At the LDA level, SbS [P63/mmc, #194] shows a heat of formation of -0.09 eV per atom.
At the MACE-MPA-0 (machine-learned potential) level, TiTaSe4 [P-3m1, #164] (remark: doubtful: it includes the strain energy of another functional's geometry) shows a heat of formation of -0.95 eV per atom.